Simulation summary

compound	space group	theory	remark	highest-frequency Γ mode without LO–TO splitting [cm⁻¹]
BaRh(PO₄)₂	C2/m, monoclinic	DFT (r2SCAN)	without LO-TO splitting	1148
magnesium indium telluride (MgIn₂Te₄)	I-4, tetragonal	r2SCAN+rVV10	without LO-TO splitting	262
Ba₆TeS₅	C2/m, monoclinic	r2SCAN+rVV10	without LO-TO splitting	222
tetrapotassium orthosilicate (K₄SiO₄)	P2₁/c, monoclinic	DFT (r2SCAN)	without LO-TO splitting	898
Cs₂NaMnF₆	C2/m, monoclinic	r2SCAN+U	without LO-TO splitting	579
Ba₂RuF₈	C2/m, monoclinic	DFT (r2SCAN)	without LO-TO splitting	628
Mg₃V₄(PO₄)₆	P-1, triclinic	r2SCAN+U	without LO-TO splitting	1233
ZnSc₂VO₆	P1, triclinic	r2SCAN+U	without LO-TO splitting	705